First-principles data

Task: estimate the SevenNet-0 (machine-learned potential) result for monoclinic Al2BGa3N6 in Cm (remark: without LO-TO splitting).
Answer: highest Γ-point phonon frequency 822 cm⁻¹

Q: What does GGA-PBEsol give for a sheet of BiSbTe3?
A: The electron affinity (EA) is 4.40 eV.